DFT results

When a surface Ru atom (bonded to 9 Ru, and to Cl of the adsorbate; level with the adsorbate-free surface's top heavy atom; one of 3 alike) beside reacted BCl3 (split into BCl2 (on Ru) and Cl (on Ru)) on clean (0001) surface of ruthenium (coverage 0.99 per nm²) is calculated with RPBE ΔSCF on r2SCAN+rVV10 geometries (remark: its lab check passed, but had no case like this; other products may be lower), the Ru 3d5/2 core-electron binding energy (CEBE) from EF on a scale anchored to one measured line is 279.76 eV and the Ru 3d5/2 chemical shift referenced to the substrate's own Ru 3d5/2 line is -0.24 eV.